DFT results

According to DFT (PBEsol), ordered TiSi$_{0.5}$Ge$_{0.5}$ (P2/m, monoclinic) (remark: without LO-TO splitting) has a highest zone-center phonon frequency of 354 cm⁻¹.
At the r2SCAN meta-GGA level, ordered Sn$_{0.9}$Si$_{0.1}$ (R3m, rhombohedral) (biaxial ε$_{∥}$ = +2%, (0001) plane) shows a density of states within about 0.2 eV of the Fermi level of 0.053 states/eV per atom, an energy relative to the unstrained cell of 8.223 meV/atom and a mean in-plane stress, positive in tension of 1.888 GPa.
At the HISS level, SrCa2LaIr (P4/mmm) shows a calculated band gap of 0.00 eV.
At the r2SCAN meta-GGA level, BaMgOPo (P6$_{3}$mc, hexagonal) (+3% biaxial strain parallel to (0001), zero out-of-plane strain) (remark: without LO-TO splitting) shows a highest zone-center phonon frequency of 622 cm⁻¹.